Computed values

compound & case & observed & theory & CBM depth below vacuum [eV] \\
\hline
zinc-blende gallium monophosphide (110) surface & 5.8 Å thick film & electron affinity = 3.45 eV (single crystal, (110) face, cleaved surface, approximate preliminary value, photoemission) & LAK & 4.84 \\